Calculated properties

Calculations on In4PAs2Sb (space group P-42m) with r²SCAN yield a calculated gap between filled and empty levels of 0.015 eV.
Calculations on Ag(Hg) in HgO (space group C2/c) (1 of 18 replaced) with vdW-DF-C09 yield a calculated gap between filled and empty levels of 0.099 eV.
With r²SCAN, we obtain for Bi(Hg) (next to 1 Se and 3 Te) in CdHg3SeTe3 (space group Amm2) (1 of 12 replaced) a calculated gap between filled and empty levels of 0.000 eV.
Calculations on neutral As(Ga) (next to 2 As and 2 Sb) in Ga2Al6As5Sb3 (space group Cm) (calculated in a cell of 32 atoms) with HSE06 yield a calculated gap between filled and empty levels of 0.251 eV, a net spin moment of the cell of 0.000 μB and a largest spin moment on one atom of 0.000 μB.
With HSE06, we obtain for Sb substituting for P (site 1 of 4) in Ga7N2P4As (space group Cm) (1 in 12) (remark: doubtful: the cell isn't fully relaxed) a calculated gap between filled and empty levels of 0.082 eV.
With r2SCANh, we obtain for WMo3S6Te2 (space group P-6m2) a calculated gap between filled and empty levels of 0.153 eV.
Calculations on Mg(Ga) (site 3 of 5) in In2Ga5P3Sb4 (space group P1) (1 of 15 replaced) with SOGGA yield a calculated gap between filled and empty levels of 0.000 eV.
With vdW-DF2, we obtain for ScRh3C (space group Pm-3m) a calculated gap between filled and empty levels of 0.000 eV.
Calculations on neutral Ga(i) in In6GaSb7 (space group P1) (calculated in a cell of 28 atoms) with PBEsol yield a calculated gap between filled and empty levels of 0.000 eV.
Calculations on Al(Pt) in SnPtSe4 (space group P-3m1) (with 25% aluminum) with r2SCAN+D3(BJ)+SOC yield a calculated gap between filled and empty levels of 0.000 eV.
Calculations on Y(Ti) in inverse perovskite Ti3InN (1 of 24 replaced) with LDA yield a calculated gap between filled and empty levels of 0.000 eV.
Calculations on As substituting for Sn in Sn2TiO4 (space group P42/mbc) (1 in 8) with HISS yield a calculated gap between filled and empty levels of 0.648 eV and a largest spin moment on one atom of 0.380 μB.
Calculations on Rh substituting for Cd in stannite Cu2CdGeSe4 (space group I-42m) (1 in 5) with PBEsol (remark: doubtful: the moment doesn't fit the electron count, so bands are partly filled on this k-mesh) yield a calculated gap between filled and empty levels of 0.000 eV.
Calculations on Li(Hg) (site 1 of 2) in ordered Hg0.75Zn0.25Te (space group Amm2) (1 of 12 replaced) with PBEsol yield a calculated gap between filled and empty levels of 0.000 eV.
Calculations on Hf(Al) in inverse Heusler Mn2CoAl (1 of 8 replaced) with PBE0 (remark: doubtful: the moment doesn't fit the electron count, so bands are partly filled on this k-mesh) yield a calculated gap between filled and empty levels of 0.000 eV, a net spin moment of the cell of 16.5 μB and a largest spin moment on one atom of 3.775 μB.
With HSE06, we obtain for Fe(In) (site 3 of 4) in In4NP2As (space group P1) (1 of 16 replaced) (remark: doubtful: the moment doesn't fit the electron count, so bands are partly filled on this k-mesh) a calculated gap between filled and empty levels of 0.000 eV, a net spin moment of the cell of 4.754 μB and a largest spin moment on one atom of 3.851 μB.